RhPtZn2 in No. 225 was studied in r²SCAN, where its elastic shear modulus equals 79 GPa and its Young's modulus equals 210 GPa.
HfCo3Be2 in No. 191 was studied in GGA-PBE, where its formation energy from the elements equals -0.33 eV atom⁻¹.
Cs2RbGaF6 in Fm-3m was studied in r²SCAN, where its D_calc equals 4.63 g cm⁻³, its formation energy with respect to competing phases equals -34 meV atom⁻¹ and its energy of cohesion equals 4.09 eV atom⁻¹.
Within r²SCAN, ZnW2O6 in P42/mnm is found to have a net spin moment of 0.00 μ_B/atom.
Within r2SCAN+U, YFe(BO3)2 in No. 163 is found to have a calculated energy band gap of 2.81 eV.
LaI in P63/mmc was studied in derived from r2SCAN and from the RPA on formation and cohesion (on PBEsol's orbitals), where its RPA correction to the DFT formation energy equals 0.05 eV atom⁻¹.
Within r2SCAN+U+rVV10, CsMnF4 in Pbam is found to have a D_calc of 4.50 g cm⁻³ and a formation energy with respect to competing phases of -20 meV atom⁻¹.
Within r²SCAN, Ba2Zn2GaGe in No. 187 is found to have a D_calc of 5.37 g cm⁻³, a formation energy with respect to competing phases of 34 meV atom⁻¹ and a density of states at the Fermi level of 0.41 per eV per atom.